Calculated properties

At the DFT (PBEsol) level, the (100) surface plane of LiBaBi (space group No. 129) (10.0 Å thick film) shows a calculated E_gap of 0.51 eV.
According to HSE06 hybrid DFT, NiPtBi2 (space group No. 164) has a calculated E_gap of 0.00 eV.